{"compound": "N2NbTi", "space_group": "No. 123", "system": "in the unit cell of HfTiN2", "method": "DFT-r2SCAN", "bulk modulus [GPa]": 273}